Computed values

At the r2SCAN+SOC level, copper substituting for ruthenium in SrRuGe3 (I4mm) (1 in 5) shows a substitutional energy of 0.26 eV.
According to DFT-PBEsol, a neutral Rh vacancy in FeRhPdZn (F-43m) (32-atom cell) has a density of states within about 0.4 eV of the Fermi energy of 0.780 states/eV per atom, an electron spin polarization in an energy window around E_F of -68.69 %, a net spin magnetic moment per cell of 31.08 Bohr magnetons and a maximum local spin moment of 3.232 Bohr magnetons.
According to rev-vdW-DF2, NbS2H (R3m) has a formation energy per atom of -0.99 eV atom⁻¹.
At the DFT-PBEsol level, a neutral fluorine monovacancy in SrY2F8 (P4/mmm) (33-atom cell, from the pure elements) shows a formation enthalpy of 6.53 eV.
At the DFT-PBEsol level, CaAg2GeF8 (Cmmm) shows a calculated E_g (direct) of 1.531 eV.
At the PET-OMat-S (machine-learned potential) level, CoNi3Cu2 (P4mm) shows a cell volume per atom of 11.1 Å^3/atom.
According to hybrid DFT (HSE06), a (110)-oriented Ca5Au4Ge surface (P4/mmm) (10.0 Å film) has a density of states within about 0.2 eV of the Fermi energy of 0.482 states/eV per atom.
At the PET-OMAD-S (machine-learned potential) level, AlB2-type BaGa2 (P6/mmm) shows a formation energy per atom of -0.46 eV atom⁻¹.